Within r2SCAN meta-GGA, Ru2N (space group Pnnm) is found to have a crystal density of 10.41 g/cc, a mean nearest-neighbour (NN) spacing of 1.968 angstrom, a cell parameter a of 4.952 angstrom, a b of 4.971 angstrom, a cell length c of 2.802 angstrom and a N-site bond length averaged over the 6 nearest neighbours of 2.045 angstrom.
Within r2SCAN meta-GGA, Cr7Mo (space group I4/mmm) (remark: doubtful: a missing or small moment may come from starting with too little spin, or none) is found to have a formation enthalpy of 0.28 eV/atom.